First-principles data

Ti₂TlC (P6₃/mmc) by HSE06 + SOC → undoped Seebeck coefficient (a, 300 K) 9 μV/K